Calculated properties

r2SCAN-D4//ωB97X-D3(BJ) run on the gas-phase dissociation CH2=CMeCOOMe → CH3C(CH2)CO + OCH3, parent molecule: methyl methacrylate (remark: not checked against measurements) finished: bond dissociation energy at 0 K = 3.95 eV
CCSD(T)//ωB97X-D3(BJ) run on the gas-phase dissociation InH3(C2H4) → InH2(C2H4) + H (remark: not checked against measurements) finished: bond dissociation energy at 0 K = 3.03 eV
ωB97M-V//ωB97X-D3(BJ) run on gas-phase ReO₃Br fragmenting into ReO₃ and atomic bromine (remark: not checked against measurements) finished: bond dissociation energy at 0 K = 3.40 eV
r2SCAN-D4//ωB97X-D3(BJ) run on the gas-phase dissociation SFCl → SF + Cl (remark: not checked against measurements) finished: bond dissociation energy at 0 K = 2.86 eV
PBE0-D3(BJ)//ωB97X-D3(BJ) run on gas-phase dissociation nPrCOOH → nPr + HOCO, parent molecule: butyric acid (remark: not checked against measurements) finished: bond dissociation energy at 0 K = 3.91 eV
B2GP-PLYP-D3(BJ)//ωB97X-D3(BJ) run on the gas-phase dissociation SiMe2(NCO) → SiMe(NCO) + CH3 (remark: not checked against measurements) finished: bond dissociation energy at 0 K = 2.42 eV
PBE0-D3(BJ)//ωB97X-D3(BJ) run on gas-phase dissociation OsMe → Os + CH3 (remark: not checked against measurements) finished: bond dissociation energy at 0 K = 2.62 eV
B2GP-PLYP-D3(BJ)//ωB97X-D3(BJ) run on gas-phase dissociation WF5(NEtMe) → WF4(NEtMe) + F (remark: not checked against measurements) finished: bond dissociation energy at 0 K = 4.53 eV
PBE0-D3(BJ)//ωB97X-D3(BJ) run on gas-phase dissociation tmeda → (CH3)2NCH2CH2 + NMe2, parent molecule: tetramethylethylenediamine (remark: not checked against measurements) finished: bond dissociation energy at 0 K = 3.10 eV
B2GP-PLYP-D3(BJ)//ωB97X-D3(BJ) run on the gas-phase dissociation ZnEt(OEt) → Zn(OEt) + C2H5 (remark: not checked against measurements) finished: bond dissociation energy at 0 K = 2.90 eV
PBE0-D3(BJ)//ωB97X-D3(BJ) run on gas-phase dissociation SiF3(OtBu) → SiF3 + OtBu (remark: not checked against measurements) finished: bond dissociation energy at 0 K = 5.23 eV
PBE0-D3(BJ)//ωB97X-D3(BJ) run on the gas-phase dissociation ZrCl3(NEt2) → ZrCl3 + NEt2 (remark: not checked against measurements) finished: bond dissociation energy at 0 K = 3.78 eV
B2GP-PLYP-D3(BJ)//ωB97X-D3(BJ) run on gas-phase dissociation Mo(iPrCp)H2 → MoH2 + iPrCp (remark: not checked against measurements) finished: bond dissociation energy at 0 K = 3.68 eV
r2SCAN-D4//ωB97X-D3(BJ) run on gas-phase TeHI fragmenting into TeH and atomic iodine (remark: not checked against measurements) finished: bond dissociation energy at 0 K = 1.58 eV
CCSD(T)//ωB97X-D3(BJ) run on the gas-phase dissociation ZnMe(OEt) → ZnMe + OEt (remark: not checked against measurements; a structure keeps a stray imaginary mode) finished: bond dissociation energy at 0 K = 3.93 eV
r2SCAN-D4//ωB97X-D3(BJ) run on gas-phase dissociation Ir(acac)(chd) → Ir(acac) + chd, acac: acetylacetonato, chd: 1,3-cyclohexadiene (remark: not checked against measurements) finished: bond dissociation energy at 0 K = 4.37 eV